crystal, system, theory, remark, result
amorphous Si₃N₄ bearing 4.3 NH₂ groups and 4.3 NH groups per square nanometer, "surface N atom (bonded to 4 Si; 4.0 Å below the adsorbate-free surface's top heavy atom) beside reacted NF3 (split into N2 (with N from the slab, with no bond to the surface), 2 × F (on Si) and HF (with H from the slab, with no bond to the surface)), coverage 0.86 per nm²", r²SCAN ΔSCF on r²SCAN+rVV10 geometries, "its lab check passed, but had no case like this; one small patch, and a learned potential made the glass; the surface is metastable, as it has a lower form; other products may be lower", "N 1s core-level binding energy (CLBE, from the surface's pre-adsorption vacuum level, aligned to one measured peak) 401.83 eV; N 1s BE shift from the substrate signal 0.81 eV; initial-state contribution to the substrate-referenced nitrogen 1s binding-energy shift 0.91 eV; screening component of the substrate-referenced nitrogen 1s binding-energy shift -0.10 eV"
"SiO₂(101) (α-cristobalite, single SiOH: 4.9 nm⁻²)", "N atom (in a molecule with no bond to the surface; bonded to 2 C and Si; accepting an H bond from O) of intact adsorbed SiMe3(NMe2), coverage 0.61 per nm²", r²SCAN ΔSCF on r²SCAN+rVV10 geometries, "its lab check passed, but had no case like this", "N 1s core-level binding energy (CLBE, from the surface's pre-adsorption vacuum level, aligned to one measured peak) 404.36 eV"